Simulation summary

Formula & Symmetry & System & Functional & Remark & D(E) averaged from about 0.2 eV below to about 0.2 eV above EF [states/eV per atom] \\
\hline
InAg8(100) surface & I4/mmm, #139 & 17.3 Å film & mBEEF & doubtful & 0.252 \\